{"compound": "CeGdS3", "space_group": "Pnma", "method": "HSE06", "calculated E_gap [eV]": 1.6}
{"compound": "ScTeCl", "space_group": "Pmmn", "method": "HSE06", "calculated E_gap [eV]": 1.1}
{"compound": "Rb3NbF7", "space_group": "Cm", "method": "HSE06", "calculated E_gap [eV]": 2.2}
{"compound": "FeSc₄Te", "space_group": "C2/c, #15", "method": "r2SCAN", "calculated E_gap [eV]": 0.0}